crystal; space group; system; functional; volume per atom [Å3/atom]
Hg3SSe2; P3m1, No. 156; -2% uniaxial strain along [0001]; r2SCAN; 28.3
Al5NbTi6; Cmmm, No. 65; +2.4% biaxial strain in the (010) plane; HSE06; 16.7